First-principles data

At the r²SCAN level, In2TiO3 (space group Pnma, no. 62) shows a lattice constant a of 12.17 Å, a lattice constant b of 3.669 Å, a lattice constant c of 9.575 Å, a density of 5.056 g/cm³, a mean distance to the nearest neighbour of 2.010 Å and a shortest distance between two atoms of 1.786 Å.

According to vdW-DF3-opt2, YGeBi (space group Cmcm, no. 63) has a density of states within about 0.2 eV of the Fermi level of 0.388 states/eV per atom.

Measurements on CuInS2 (chalcopyrite, I-42d) find an electron affinity of 4.04 eV. According to r²SCAN, the (110) surface of CuInS2 (space group Pnma) (9.2 Å film) has an electron affinity of 4.72 eV.

At the r²SCAN level, titanium incorporated on the scandium sublattice in Sc2V2O7 (space group C2/m, no. 12) (site fraction 1/6) shows a substitution energy of 1.71 eV.

According to MACE-MPA-0 (machine-learned potential), a neutral La-on-Cu antisite (6-fold site) in LaCu7O12 (space group Im-3) (40-atom cell, from the pure elements) has a formation energy of -4.84 eV.

According to HISS, the (10-10) surface of InAl2C (space group P63/mmc) (8.1 Å film) has a density of states within about 0.2 eV of the Fermi level of 0.068 states/eV per atom.

According to PBEsol, the neutral silver vacancy (next to 2 Zn) in Ca2Ag5Zn2 (space group P4/mmm, no. 123) (36-atom cell, chemical potentials of the pure elements) has a formation energy of 0.67 eV.

According to r2SCAN0, Y2C3N6 (space group C2/m) has a calculated widest gap near the Fermi level of 4.535 eV and a calculated gap between filled and empty levels of 4.535 eV.